Relaxed structures from a DFT study of S on O's site near the interface of amorphous HfO2 on monolayer MoS2

They can include metastable forms and reference structures, such as a clean host or a free molecule. Learned potentials proposed many of the starting structures, and made any amorphous part.

A periodic cell (H8Hf46Mo16O95S33), relaxed in r2SCAN+rVV10:
198
Lattice="12.6898 0 0 0 10.9897 0 0 0 19.6023" pbc="T T T"
S 4.265 1.25 1.598
S 7.458 1.26 1.578
S 10.647 1.264 1.644
S 2.682 3.997 1.6
S 5.864 4 1.552
S 9.069 4.002 1.579
S 12.238 3.993 1.593
S 1.123 6.763 1.567
S 4.267 6.767 1.566
S 7.471 6.773 1.555
S 10.651 6.762 1.561
S 2.696 9.528 1.584
S 5.862 9.521 1.59
S 9.044 9.542 1.622
S 12.222 9.532 1.593
S 1.065 1.234 1.68
Mo 4.287 3.092 3.136
Mo 7.456 3.102 3.117
Mo 2.706 5.841 3.135
Mo 5.877 5.845 3.098
Mo 12.232 5.845 3.128
Mo 9.048 5.851 3.11
Mo 1.12 8.585 3.135
Mo 4.285 8.593 3.135
Mo 7.444 8.589 3.129
Mo 10.645 8.582 3.132
Mo 2.687 0.347 3.18
Mo 12.21 0.33 3.225
Mo 5.866 0.352 3.152
Mo 9.028 0.367 3.172
Mo 1.114 3.084 3.185
Mo 10.643 3.116 3.167
S 4.29 1.27 4.715
S 7.433 1.291 4.71
S 10.602 1.289 4.735
S 2.729 4.022 4.709
S 5.879 4.028 4.666
S 9.029 4.039 4.686
S 12.226 4.049 4.712
S 10.625 6.747 4.673
S 1.131 6.752 4.69
S 4.307 6.752 4.671
S 7.456 6.755 4.66
S 2.704 9.483 4.708
S 5.869 9.5 4.704
S 9.035 9.475 4.667
S 12.228 9.454 4.702
S 1.107 1.251 4.763
H 8.985 10.177 6.691
H 11.243 7.48 7.004
H 9.035 3.442 7.13
O 2.532 2.13 7.212
O 12.082 2.639 7.337
O 11.94 10.756 7.255
H 6.314 5.46 7.446
O 12.137 7.575 7.358
O 9.188 10.841 7.363
Hf 10.739 1.264 7.539
O 1.629 4.832 7.601
O 6.732 6.335 7.556
O 3.676 6.674 7.652
O 5.372 3.936 7.8
O 4.342 9.889 7.782
O 8.984 2.862 7.912
O 1.935 9.872 7.934
Hf 3.138 0.61 8.308
O 5.207 1.166 8.267
Hf 1.062 2.925 8.325
Hf 3.631 4.769 8.276
O 11.054 5.066 8.299
O 7.602 9.052 8.445
Hf 12.686 9.36 8.363
Hf 0.143 5.893 8.546
Hf 3.281 8.316 8.581
Hf 6.643 2.651 8.661
Hf 6.009 10.279 8.834
O 1.327 7.6 9.015
Hf 7.26 7.123 9.226
O 7.534 0.734 9.253
O 1.096 1.18 9.276
O 10.493 0.774 9.442
O 9.163 6.499 9.382
O 10.743 8.909 9.385
Hf 9.134 10.123 9.396
O 5.349 8.179 9.518
O 3.004 3.241 9.581
O 7.546 4.435 9.555
Hf 9.668 4.47 9.57
O 0.582 4.314 9.858
O 3.78 5.561 10.162
O 3.221 0.234 10.316
O 0.463 9.791 10.309
O 12.277 6.609 10.444
O 5.999 2.603 10.531
O 11.147 3.244 10.567
O 3.103 8.357 10.697
O 8.479 8.59 10.821
O 5.826 10.63 10.778
Hf 10.272 7.415 10.897
O 8.582 2.69 11.047
O 6.552 6.276 11.037
Hf 0.936 8.046 11.132
Hf 1.223 0.582 11.16
Hf 4.678 7.051 11.205
Hf 10.336 1.627 11.309
O 10.32 5.409 11.331
O 8.905 10.985 11.315
Hf 7.137 1.121 11.435
Hf 3.061 4.008 11.466
Hf 6.92 4.23 11.557
Hf 12.26 4.718 11.617
Hf 4.087 10.245 11.864
O 1.578 5.377 11.967
O 1.876 2.328 12.078
O 11.7 8.34 12.084
O 12.091 0.816 12.158
O 4.978 4.226 12.298
O 2.093 10.221 12.418
O 5.297 8.643 12.454
Hf 8.284 9.348 12.735
O 9.344 7.438 12.943
O 8.329 4.707 13.015
O 3.818 6.562 12.99
O 1.57 7.88 12.992
O 4.568 0.691 13.068
O 6.91 2.495 13.094
O 7.174 10.939 13.184
O 9.891 1.771 13.317
O 12.393 3.625 13.368
O 9.989 9.875 13.491
O 12.243 6.178 13.623
O 2.889 4.037 13.708
Hf 1.899 6.088 13.937
O 6.168 5.962 14.025
Hf 11.096 8.03 13.996
Hf 11.273 0.397 14.077
Hf 1.391 2.616 14.119
Hf 8.6 3.065 14.277
Hf 5.082 7.686 14.251
Hf 1.653 9.465 14.331
Hf 8.177 6.326 14.371
O 7.272 8.33 14.357
Hf 5.937 0.967 14.465
Hf 4.768 4.484 14.455
O 12.315 9.648 14.48
O 1.754 0.551 14.561
O 3.611 9.05 14.737
O 10.173 6.299 15.123
Hf 11.73 4.88 15.153
O 12.487 1.73 15.316
O 4.887 2.581 15.279
O 1.06 4.644 15.34
O 3.597 6.018 15.329
O 1.26 7.522 15.333
O 10.32 3.407 15.463
O 8.024 4.607 15.507
O 7.609 1.824 15.573
O 5.828 10.306 15.586
O 10.241 0.504 15.758
O 10.089 8.753 15.862
O 2.253 2.59 16.041
O 5.342 7.79 16.289
O 5.57 4.884 16.401
O 8.016 7.013 16.48
Hf 7.158 8.932 16.496
O 1.67 9.691 16.545
Hf 1.332 0.701 16.638
O 12.085 6.248 16.746
Hf 4.015 9.496 16.718
O 3.508 0.424 16.866
Hf 11.083 2.112 16.904
Hf 10.318 7.145 17.118
Hf 4.187 2.297 17.225
Hf 0.973 7.728 17.234
O 8.185 10.488 17.164
Hf 1.491 4.072 17.332
Hf 7.351 5.143 17.328
Hf 4.066 6.138 17.337
Hf 10.378 10.21 17.337
O 12.227 3.642 17.416
O 12.158 0.392 17.511
Hf 7.734 1.526 17.543
O 3.141 8.004 17.746
O 3.584 4.184 17.774
O 1.872 5.97 17.82
O 11.826 8.564 17.777
O 5.806 1.481 18.021
O 7.843 3.423 18.091
O 5.737 9.434 18.059
O 9.734 1.278 18.161
O 9.338 5.655 18.208
O 9.281 8.557 18.344
O 5.851 6.182 18.527
H 5.9 10.297 18.471
H 9.723 4.92 18.699
S 2.015 1.985 18.762
H 6.023 6.918 19.125
H 9.233 8.47 19.303

A periodic cell (H8Hf46Mo16O95S33, charge +1, net moment 1 μB), relaxed in r2SCAN+rVV10:
198
Lattice="12.6898 0 0 0 10.9897 0 0 0 19.6023" pbc="T T T"
S 7.572 1.456 1.538
S 5.989 4.188 1.54
S 1.251 6.943 1.53
S 7.581 6.948 1.516
S 10.77 6.93 1.509
S 4.396 6.958 1.548
S 2.836 9.715 1.535
S 9.168 9.731 1.542
S 12.356 9.707 1.513
S 1.228 1.464 1.619
S 4.408 1.453 1.567
S 10.759 1.466 1.576
S 2.818 4.197 1.576
S 9.186 4.18 1.552
S 12.358 4.188 1.561
S 5.987 9.718 1.555
Mo 2.828 0.539 3.126
Mo 5.995 0.545 3.119
Mo 12.33 0.518 3.129
Mo 9.155 0.551 3.106
Mo 1.241 3.292 3.148
Mo 4.414 3.283 3.12
Mo 7.582 3.287 3.095
Mo 10.768 3.296 3.131
Mo 2.833 6.035 3.11
Mo 6 6.035 3.082
Mo 9.168 6.034 3.072
Mo 12.353 6.033 3.091
Mo 1.248 8.778 3.076
Mo 4.412 8.786 3.102
Mo 7.575 8.776 3.075
Mo 10.773 8.769 3.054
S 10.744 6.949 4.616
S 7.587 6.954 4.63
S 9.176 9.661 4.594
S 12.35 9.651 4.625
S 1.221 1.433 4.685
S 10.731 1.446 4.678
S 4.413 1.454 4.687
S 7.574 1.466 4.672
S 2.848 4.213 4.69
S 6.008 4.217 4.652
S 9.16 4.223 4.658
S 12.345 4.234 4.685
S 1.249 6.955 4.652
S 4.429 6.953 4.653
S 2.822 9.682 4.662
S 6.006 9.688 4.665
H 8.989 10.147 6.681
H 11.256 7.443 6.971
H 9.014 3.416 7.138
O 2.508 2.081 7.218
O 11.893 10.705 7.247
O 12.056 2.603 7.323
H 6.294 5.421 7.42
O 12.139 7.534 7.351
O 9.145 10.816 7.359
Hf 10.711 1.229 7.54
O 6.723 6.288 7.535
O 1.601 4.785 7.61
O 3.65 6.617 7.654
O 5.338 3.882 7.795
O 4.312 9.831 7.794
O 8.959 2.824 7.909
O 1.906 9.821 7.936
Hf 3.108 0.558 8.315
O 5.177 1.109 8.267
Hf 1.031 2.876 8.323
Hf 3.6 4.716 8.283
O 11.03 5.023 8.319
Hf 12.659 9.321 8.363
O 7.575 8.992 8.453
Hf 0.12 5.849 8.557
Hf 3.253 8.257 8.59
Hf 6.607 2.6 8.656
Hf 5.983 10.221 8.833
O 1.299 7.555 9.037
Hf 7.223 7.058 9.226
O 7.503 0.68 9.259
O 1.049 1.135 9.282
O 10.465 0.73 9.44
O 9.128 6.443 9.395
O 10.715 8.854 9.385
Hf 9.108 10.071 9.393
O 5.315 8.108 9.529
O 2.976 3.179 9.594
O 7.508 4.388 9.557
Hf 9.636 4.419 9.579
O 0.562 4.263 9.868
O 3.736 5.505 10.178
O 3.173 0.191 10.325
O 0.427 9.748 10.314
O 5.964 2.547 10.528
O 12.255 6.555 10.463
O 11.121 3.19 10.576
O 3.074 8.31 10.714
O 8.453 8.537 10.825
O 5.784 10.572 10.777
Hf 10.243 7.361 10.899
O 8.549 2.64 11.048
O 6.512 6.216 11.054
Hf 0.903 8.008 11.143
Hf 1.178 0.535 11.167
Hf 4.639 6.989 11.223
Hf 10.304 1.574 11.312
O 10.292 5.354 11.341
O 8.878 10.93 11.317
Hf 7.104 1.062 11.425
Hf 3.021 3.934 11.473
Hf 6.882 4.168 11.554
Hf 12.233 4.662 11.617
Hf 4.041 10.183 11.855
O 1.551 5.301 11.997
O 1.828 2.269 12.119
O 11.667 8.295 12.095
O 12.05 0.761 12.175
O 4.935 4.162 12.315
O 2.043 10.172 12.437
O 5.244 8.586 12.473
Hf 8.252 9.286 12.733
O 8.278 4.652 13.021
O 3.789 6.488 13.031
O 9.306 7.384 12.95
O 1.548 7.817 13.006
O 4.521 0.612 13.08
O 6.876 2.426 13.091
O 7.132 10.869 13.175
O 9.853 1.722 13.325
O 12.364 3.563 13.388
O 9.952 9.821 13.503
O 12.206 6.12 13.615
O 2.841 3.967 13.756
Hf 1.862 6.027 13.954
Hf 11.054 7.989 14.001
Hf 11.222 0.346 14.09
O 6.117 5.909 14.084
Hf 1.348 2.56 14.161
Hf 8.552 3.003 14.278
Hf 5.04 7.645 14.275
Hf 1.615 9.404 14.341
Hf 8.132 6.27 14.374
O 7.23 8.276 14.368
Hf 5.907 0.88 14.454
Hf 4.722 4.431 14.457
O 12.28 9.604 14.497
O 1.73 0.498 14.618
O 3.558 8.987 14.785
Hf 11.675 4.827 15.114
O 10.134 6.244 15.122
O 4.812 2.488 15.24
O 1.19 7.455 15.346
O 12.444 1.673 15.352
O 0.998 4.554 15.387
O 3.541 5.933 15.374
O 10.281 3.356 15.487
O 7.966 4.541 15.505
O 7.56 1.762 15.572
O 5.764 10.243 15.615
O 10.192 0.438 15.773
O 10.044 8.683 15.871
O 2.167 2.511 16.197
O 5.299 7.719 16.313
O 5.477 4.694 16.463
O 7.963 6.928 16.478
Hf 7.118 8.847 16.514
O 1.631 9.623 16.571
Hf 1.262 0.613 16.667
O 12.039 6.123 16.775
Hf 3.975 9.458 16.759
Hf 11.019 2.048 16.932
O 3.442 0.396 17.007
Hf 10.277 7.063 17.119
Hf 4.192 2.298 17.167
O 8.131 10.422 17.158
Hf 7.308 5.055 17.328
Hf 0.925 7.668 17.25
Hf 1.371 4.053 17.386
Hf 4.003 6.054 17.369
Hf 10.315 10.14 17.352
O 12.104 0.311 17.531
Hf 7.696 1.455 17.542
O 12.17 3.503 17.588
O 3.103 7.935 17.752
O 11.773 8.475 17.785
O 3.468 4.086 17.86
O 1.823 5.924 17.867
O 5.773 1.479 18.01
O 7.875 3.353 18.075
O 5.704 9.335 18.088
O 9.689 1.173 18.183
O 9.275 5.605 18.223
O 9.199 8.475 18.327
O 5.809 6.1 18.524
H 5.889 10.16 18.559
H 9.661 4.862 18.7
S 1.907 1.894 18.917
H 5.988 6.865 19.084
H 9.115 8.336 19.275

A periodic cell (H8Hf46Mo16O95S33, charge +1, net moment 1 μB), relaxed in r2SCAN+rVV10:
198
Lattice="12.6898 0 0 0 10.9897 0 0 0 19.6023" pbc="T T T"
S 9.457 4.02 1.543
S 7.832 6.787 1.547
S 11.057 6.772 1.524
S 4.662 1.289 1.645
S 7.825 1.285 1.559
S 11.043 1.283 1.586
S 6.239 4.034 1.587
S 12.666 4.029 1.597
S 1.544 6.782 1.594
S 4.659 6.804 1.639
S 6.251 9.545 1.617
S 12.664 9.543 1.554
S 3.125 9.554 1.629
S 9.454 9.551 1.56
S 1.573 1.277 1.683
S 3.101 4.025 1.651
Mo 9.431 0.383 3.115
Mo 7.858 3.126 3.105
Mo 11.042 3.131 3.123
Mo 6.276 5.871 3.141
Mo 9.443 5.871 3.076
Mo 12.629 5.87 3.127
Mo 1.529 8.611 3.147
Mo 7.859 8.611 3.117
Mo 11.057 8.609 3.08
Mo 3.112 0.364 3.236
Mo 6.271 0.38 3.171
Mo 12.623 0.36 3.151
Mo 1.521 3.115 3.21
Mo 4.692 3.121 3.196
Mo 3.103 5.868 3.189
Mo 4.693 8.619 3.192
S 11.008 6.781 4.628
S 9.469 9.507 4.625
S 7.867 1.315 4.686
S 10.996 1.297 4.673
S 6.313 4.047 4.702
S 9.445 4.057 4.655
S 12.596 4.061 4.706
S 1.501 6.786 4.718
S 4.713 6.775 4.731
S 7.885 6.784 4.665
S 6.307 9.527 4.727
S 12.617 9.502 4.669
S 1.473 1.262 4.75
S 4.71 1.294 4.768
S 3.114 4.046 4.767
S 3.093 9.496 4.754
H 8.995 10.123 6.678
H 11.173 7.482 6.99
H 8.957 3.431 7.129
O 2.456 2.123 7.235
O 11.826 10.708 7.247
O 11.986 2.62 7.343
O 9.079 10.818 7.342
H 6.222 5.462 7.39
O 12.059 7.562 7.366
Hf 10.649 1.237 7.529
O 6.638 6.334 7.515
O 1.515 4.807 7.589
O 3.572 6.651 7.603
O 5.261 3.913 7.765
O 4.242 9.842 7.797
O 8.882 2.848 7.905
O 1.84 9.829 7.938
O 5.106 1.129 8.244
Hf 3.521 4.753 8.232
Hf 3.038 0.569 8.3
Hf 0.967 2.902 8.329
O 10.95 5.037 8.319
Hf 12.594 9.341 8.375
Hf 0.035 5.87 8.539
O 7.501 9.006 8.456
Hf 6.525 2.627 8.624
Hf 3.188 8.262 8.594
Hf 5.917 10.246 8.815
O 1.231 7.559 9.037
O 7.433 0.709 9.233
Hf 7.133 7.074 9.221
O 0.971 1.146 9.264
O 10.397 0.752 9.431
O 9.045 6.472 9.395
O 10.637 8.883 9.394
Hf 9.031 10.095 9.387
O 7.412 4.437 9.53
O 5.229 8.119 9.538
O 2.907 3.235 9.572
Hf 9.543 4.444 9.574
O 0.515 4.3 9.88
O 3.625 5.588 10.127
O 3.096 0.237 10.305
O 0.362 9.755 10.332
O 12.134 6.587 10.43
O 5.881 2.575 10.493
O 11.049 3.228 10.56
O 2.993 8.341 10.729
O 8.371 8.574 10.832
O 5.715 10.602 10.753
Hf 10.146 7.394 10.906
O 8.478 2.687 11.013
O 6.429 6.254 11.06
Hf 0.815 7.992 11.138
Hf 1.099 0.568 11.156
Hf 10.225 1.61 11.297
Hf 4.553 7.008 11.252
O 8.798 10.967 11.303
Hf 7.023 1.095 11.4
Hf 2.876 4.036 11.414
O 10.192 5.382 11.353
Hf 6.776 4.199 11.517
Hf 12.13 4.714 11.599
Hf 3.965 10.212 11.82
O 1.437 5.453 11.957
O 1.697 2.354 12.071
O 11.577 8.307 12.108
O 11.976 0.803 12.178
O 4.814 4.273 12.255
O 1.99 10.261 12.443
O 5.169 8.629 12.465
Hf 8.183 9.333 12.737
O 4.448 0.633 13.046
O 6.767 2.463 13.032
O 8.134 4.71 13.002
O 9.214 7.432 12.967
O 1.46 7.913 13
O 3.696 6.57 13.092
O 7.056 10.913 13.166
O 9.743 1.728 13.295
O 12.236 3.638 13.368
O 9.89 9.872 13.495
O 2.72 4.056 13.68
O 12.135 6.215 13.653
Hf 1.741 6.114 13.956
Hf 10.983 7.996 14.02
Hf 11.133 0.382 14.08
Hf 1.243 2.657 14.105
Hf 8.437 3.042 14.238
O 5.974 5.981 14.153
Hf 4.958 7.76 14.3
Hf 1.551 9.475 14.327
Hf 5.815 0.914 14.431
Hf 4.59 4.498 14.404
Hf 8.002 6.316 14.362
O 7.123 8.342 14.376
O 12.199 9.63 14.541
O 1.658 0.594 14.587
O 3.493 9.119 14.815
O 4.695 2.535 15.114
Hf 11.515 4.843 15.14
O 9.957 6.232 15.119
O 12.384 1.79 15.342
O 0.894 4.641 15.31
O 10.112 3.33 15.417
O 3.409 5.901 15.431
O 1.264 7.571 15.35
O 7.448 1.818 15.539
O 7.765 4.56 15.477
O 5.657 10.327 15.662
O 10.149 0.528 15.786
O 9.806 8.759 15.862
O 2.131 2.637 16.153
O 5.192 7.812 16.338
O 11.927 6.536 16.501
O 7.805 6.944 16.455
Hf 1.274 0.723 16.601
O 5.247 4.539 16.561
Hf 7.036 8.899 16.558
O 1.576 9.723 16.582
Hf 3.875 9.556 16.814
Hf 11.01 2.152 16.926
Hf 4.162 2.533 17.077
O 11.821 4.048 17.109
Hf 10.098 7.161 17.089
O 8.012 10.549 17.148
O 3.315 0.562 17.185
Hf 0.763 7.798 17.212
Hf 1.168 4.117 17.276
Hf 7.166 5.086 17.305
O 12.047 0.304 17.431
Hf 3.792 6.072 17.404
Hf 10.137 10.223 17.356
Hf 7.619 1.567 17.511
O 1.592 5.995 17.799
O 2.999 7.978 17.761
O 11.537 8.606 17.844
O 5.694 1.655 17.949
O 3.194 4.09 18.007
O 7.833 3.447 18.085
O 5.609 9.407 18.131
O 9.647 1.27 18.152
O 9.13 5.692 18.206
O 8.882 8.54 18.248
O 5.646 6.11 18.487
H 5.814 10.206 18.635
S 0.429 2.003 18.701
H 9.501 4.942 18.687
H 5.815 6.869 19.059
H 8.759 8.393 19.193

A periodic cell (H8Hf46Mo16O95S33, charge +3, net moment 1 μB), relaxed in r2SCAN+rVV10:
198
Lattice="12.6898 0 0 0 10.9897 0 0 0 19.6023" pbc="T T T"
S 7.746 1.492 1.531
S 9.377 4.209 1.549
S 7.75 6.959 1.528
S 10.966 6.954 1.506
S 12.576 9.736 1.519
S 9.377 9.764 1.501
S 4.587 1.494 1.602
S 10.963 1.503 1.568
S 3.012 4.228 1.629
S 6.162 4.221 1.565
S 12.557 4.232 1.598
S 1.45 6.971 1.569
S 4.577 6.99 1.591
S 3.039 9.743 1.582
S 6.168 9.749 1.571
S 1.459 1.5 1.724
Mo 10.969 8.804 3.037
Mo 12.52 0.549 3.13
Mo 6.188 0.579 3.129
Mo 9.348 0.581 3.08
Mo 7.772 3.319 3.096
Mo 10.954 3.326 3.138
Mo 6.185 6.065 3.11
Mo 9.356 6.062 3.068
Mo 12.537 6.07 3.118
Mo 1.444 8.808 3.109
Mo 4.609 8.813 3.14
Mo 7.776 8.81 3.061
Mo 3.04 0.555 3.187
Mo 1.424 3.337 3.204
Mo 4.607 3.315 3.164
Mo 3.024 6.068 3.159
S 7.787 6.994 4.635
S 10.916 6.994 4.608
S 9.377 9.7 4.572
S 12.528 9.683 4.633
S 1.392 1.453 4.719
S 4.626 1.483 4.729
S 7.779 1.495 4.662
S 10.905 1.467 4.672
S 3.042 4.247 4.745
S 6.217 4.246 4.677
S 9.348 4.254 4.659
S 12.507 4.269 4.718
S 1.426 6.989 4.691
S 4.631 6.984 4.695
S 3.017 9.698 4.711
S 6.224 9.72 4.675
H 9.018 10.12 6.68
H 11.228 7.395 6.971
H 9.021 3.353 7.134
O 2.483 1.996 7.206
O 12.049 2.556 7.327
O 11.853 10.638 7.27
H 6.266 5.358 7.381
O 12.109 7.468 7.362
O 9.115 10.801 7.357
O 6.663 6.238 7.51
O 3.617 6.582 7.543
Hf 10.704 1.186 7.571
O 1.557 4.715 7.576
O 5.306 3.827 7.742
O 4.274 9.749 7.793
O 8.955 2.766 7.909
O 1.872 9.723 7.938
O 5.134 1.038 8.242
Hf 3.568 4.694 8.181
Hf 3.063 0.461 8.292
Hf 1.03 2.806 8.314
O 11.005 4.928 8.339
O 7.53 8.957 8.42
Hf 12.624 9.254 8.373
Hf 0.082 5.778 8.521
Hf 6.544 2.534 8.62
Hf 3.23 8.16 8.585
Hf 5.942 10.173 8.815
O 1.284 7.449 9.032
Hf 7.155 7.041 9.181
O 7.47 0.639 9.263
O 1 1.056 9.264
O 9.051 6.357 9.353
O 10.651 8.801 9.362
Hf 9.062 10.043 9.383
O 10.435 0.691 9.477
O 2.974 3.155 9.523
O 7.461 4.28 9.537
O 5.256 8.038 9.534
Hf 9.579 4.334 9.567
O 0.621 4.207 9.917
O 3.602 5.552 10.071
O 3.119 0.151 10.306
O 0.406 9.643 10.336
O 12.151 6.492 10.396
O 5.913 2.482 10.505
O 11.096 3.122 10.58
O 3.028 8.251 10.741
Hf 10.139 7.297 10.822
O 8.38 8.501 10.791
O 5.75 10.52 10.76
O 6.465 6.161 11.004
O 8.521 2.589 11.115
Hf 0.881 7.859 11.112
Hf 1.123 0.464 11.152
Hf 4.588 6.894 11.246
Hf 2.811 3.994 11.326
O 10.215 5.293 11.33
O 8.847 10.874 11.333
Hf 7.055 1.012 11.41
Hf 10.261 1.518 11.358
Hf 6.785 4.123 11.495
Hf 12.146 4.635 11.578
Hf 3.996 10.111 11.805
O 1.431 5.475 11.938
O 1.668 2.301 12.04
O 11.59 8.219 12.027
O 12.006 0.683 12.244
O 4.787 4.253 12.182
O 5.21 8.532 12.444
O 2.035 10.195 12.457
Hf 8.185 9.242 12.72
O 9.225 7.343 12.898
O 8.152 4.638 12.988
O 1.454 7.867 13.015
O 4.476 0.497 13.086
O 6.758 2.395 13.07
O 3.711 6.512 13.099
O 7.094 10.846 13.181
O 9.784 1.613 13.411
O 12.246 3.612 13.384
O 2.684 4.022 13.637
O 9.861 9.765 13.601
O 12.152 6.153 13.679
Hf 11.03 7.926 13.864
Hf 1.765 6.072 13.951
Hf 11.172 0.253 14.128
Hf 1.218 2.623 14.057
O 5.995 5.9 14.111
Hf 8.428 2.976 14.214
Hf 4.579 4.451 14.324
Hf 8.022 6.238 14.338
Hf 4.994 7.692 14.29
O 7.144 8.233 14.339
Hf 1.581 9.42 14.328
Hf 5.838 0.847 14.435
O 1.683 0.562 14.545
O 12.217 9.492 14.485
O 3.514 9.046 14.846
O 4.731 2.511 15.058
O 10.005 6.331 15.125
Hf 11.55 4.889 15.21
O 12.389 1.703 15.341
O 0.897 4.657 15.346
O 10.148 3.371 15.417
O 3.419 5.835 15.423
O 1.233 7.511 15.379
O 7.813 4.483 15.469
O 7.531 1.723 15.595
O 5.77 10.232 15.67
O 10.526 0.239 16.044
O 2.158 2.659 16.144
O 9.318 8.845 16.111
O 5.234 7.71 16.324
O 7.795 6.824 16.446
Hf 1.434 0.722 16.529
O 5.279 4.483 16.536
Hf 7.139 8.825 16.549
O 1.45 9.734 16.584
O 11.894 6.405 16.708
Hf 10.916 2.147 16.832
Hf 4.004 9.521 16.81
O 3.437 0.518 17.002
Hf 4.207 2.596 17.027
Hf 10.018 7.165 17.105
Hf 0.75 7.796 17.215
O 11.972 3.799 17.255
Hf 1.257 4.184 17.294
Hf 7.171 5.021 17.299
Hf 3.85 6.122 17.376
O 7.877 10.518 17.484
Hf 7.559 1.558 17.592
Hf 9.891 10.159 17.609
O 3.007 8.013 17.712
O 11.442 8.699 17.75
O 1.657 6.039 17.819
O 12.518 1.096 17.926
O 5.646 1.7 17.988
O 3.243 4.116 18.007
O 9.654 1.249 18.15
O 7.865 3.417 18.139
O 5.655 9.227 18.142
O 9.178 5.618 18.161
O 8.782 8.352 18.424
O 5.676 6.075 18.489
H 9.567 4.904 18.68
H 5.929 9.941 18.733
S 0.939 1.902 18.876
H 5.873 6.891 18.971
H 8.558 8.047 19.311
